{"compound": "Hf4Zn2CN", "space_group": "P-3m1", "method": "DFT-r2SCAN", "bulk modulus B_0 [GPa]": 143}
{"compound": "FeSnF4", "space_group": "P-1", "method": "r²SCAN+U", "elastic stiffness C24 [GPa]": 8.7, "elastic stiffness C25 [GPa]": 10.3, "elastic stiffness C26 [GPa]": 0.8, "elastic stiffness C34 [GPa]": 6.9, "elastic stiffness C35 [GPa]": 16.1, "elastic stiffness C36 [GPa]": -2.5}
{"compound": "Ga8Rh3Tb3", "space_group": "Immm", "method": "DFT-r2SCAN", "ρλ product along the least favorable axis [×10⁻¹⁶ Ω m²]": 30.3}
{"compound": "BiRhY", "space_group": "P-62m", "method": "DFT-r2SCAN", "remark": "metallic, and in good metals electrons carry most of the heat", "B/G": 2.37, "longitudinal wave speed c_L [km s⁻¹]": 4.06, "v_t [km s⁻¹]": 2.11, "average sound speed v_avg [km s⁻¹]": 2.36, "Debye temperature [K]": 250, "minimum lattice thermal conductivity [W/m·K]": 0.58}